[r2SCAN] FeCo2 (C2/m): average QTAIM atomic volume of Fe = 10.9 Å³, average QTAIM atomic volume of Co = 11.5 Å³
[r2SCAN+rVV10] triclinic C₁₇H₁₇NO₅ (P1̄): average QTAIM atomic volume of C = 9.3 Å³, average QTAIM atomic volume of H = 6.4 Å³, average QTAIM atomic volume of O = 16.5 Å³, average QTAIM atomic volume of N = 10.5 Å³
[r2SCAN+U] Rb4BaMn3F12 (Im-3m): average QTAIM atomic volume of Rb = 26.1 Å³, average QTAIM atomic volume of Ba = 22.1 Å³, average QTAIM atomic volume of Mn = 10.2 Å³, average QTAIM atomic volume of F = 16.2 Å³
[r2SCAN+rVV10] K2SiS3 (C2/m): average QTAIM atomic volume of K = 21.7 Å³, average QTAIM atomic volume of Si = 5.9 Å³, average QTAIM atomic volume of S = 36.6 Å³
[r2SCAN] rhombohedral Sn₂Cu₂Mg₂La (R3̄m): average QTAIM atomic volume of La = 24.1 Å³, average QTAIM atomic volume of Mg = 7.5 Å³, average QTAIM atomic volume of Cu = 21.1 Å³, average QTAIM atomic volume of Sn = 36.2 Å³
[r2SCAN] La3Al2 (Immm): average QTAIM atomic volume of La = 27.4 Å³, average QTAIM atomic volume of Al = 32.0 Å³
[r2SCAN] RuIrZnGa (F-43m): average QTAIM atomic volume of Ru = 15.6 Å³, average QTAIM atomic volume of Ir = 18.3 Å³, average QTAIM atomic volume of Zn = 9.8 Å³, average QTAIM atomic volume of Ga = 10.3 Å³
[r2SCAN+rVV10] monoclinic HgLaCsI₆ (C2): average QTAIM atomic volume of Cs = 42.7 Å³, average QTAIM atomic volume of La = 23.6 Å³, average QTAIM atomic volume of Hg = 25.6 Å³, average QTAIM atomic volume of I = 54.8 Å³
[r2SCAN] trigonal Be₈Re₃Ta (P3m1): average QTAIM atomic volume of Ta = 13.7 Å³, average QTAIM atomic volume of Re = 25.6 Å³, average QTAIM atomic volume of Be = 3.3 Å³
[r2SCAN] tetragonal RuCrNb₂ (P4/mmm): average QTAIM atomic volume of Nb = 14.3 Å³, average QTAIM atomic volume of Cr = 13.4 Å³, average QTAIM atomic volume of Ru = 18.7 Å³
[r2SCAN] tetragonal Ga₃In₄ZnSr₂ (P4̄m2): average QTAIM atomic volume of Sr = 21.0 Å³, average QTAIM atomic volume of Zn = 21.1 Å³, average QTAIM atomic volume of In = 27.4 Å³, average QTAIM atomic volume of Ga = 24.5 Å³
[r2SCAN+rVV10] PbAcO2Br (I4mm): average QTAIM atomic volume of Pb = 24.8 Å³, average QTAIM atomic volume of Ac = 23.1 Å³, average QTAIM atomic volume of O = 14.5 Å³, average QTAIM atomic volume of Br = 35.8 Å³